DFT results

According to LDA, Mg/Hf co-substituted wurtzite AlN with cation-site fractions of 16.7% Mg and 16.7% Hf ((0001) film, -2% biaxial strain, one Al₃₂Mg₈Hf₈N₄₈ SQS) (remark: not checked against measurements) has a static permittivity perpendicular to c (at fixed strain) of 9.17 and a static permittivity along c (at fixed strain) of 11.55.